CH3OH on EtCp-precovered Ru(10-15) (1.8 EtCp/nm²) (lateral cell area: 1.69 nm²) was studied in r²SCAN+rVV10//rev-vdW-DF2 (remark: the same calculation in rev-vdW-DF2 missed its lab check on clean surfaces; the clean surface's cell may differ in width), where its ΔE_ads relative to the clean surface (positive = weaker adsorption) equals 0.29 eV.